Task: estimate the HSE06+rVV10 on r2SCAN+rVV10 geometries result for one Pb atom on free-standing monolayer 1H-WS2 with two neighbouring empty S columns (where it lands, in a periodic sheet of 77 atoms).
Answer: E_HOMO vs. vacuum level on the side with the atom -5.70 eV and LUMO level, with the atom-side vacuum level as zero -4.64 eV